formula & system & method & remark & mean bond length of F bound to 1 cation (at the face with the lower vacuum level) [Å] & mean Bader charge of F bound to 1 cation (at the face with the lower vacuum level) [e] & ⟨M–F⟩ bond length of 2-coordinated F at the lower-vacuum-level termination [angstrom] & mean Bader charge on F atoms coordinated by 2 cations on the lower-vacuum-level face [e] & ⟨M–O⟩ bond length of 3-coordinated O at the lower-vacuum-level termination [angstrom] & mean Bader charge on O atoms coordinated by 3 cations on the lower-vacuum-level face [e] \\
\hline
a free-standing (111) film of 5 cation layers cut from monoclinic (P21/c) Hf0.5Zr0.5O2 & Hf and Zr in alternate planes, with 4 HF taken up on each face per 49 Å² cell & r²SCAN+rVV10 & not checked against measurements; sensitive to the arrangement of H & 1.98 & -0.74 & 2.08 & -0.76 & 2.08 & -1.30 \\